| formula | space group | functional | remark | energy of mixing ΔE_mix (reference states: Tl3SbS4 and In3SbS4, both in space group I-43m) [meV per atom] |
|---|---|---|---|---|
| Tl2InSbS4 | No. 121 | WC | doubtful: it includes the strain energy of another functional's geometry | 1.452 |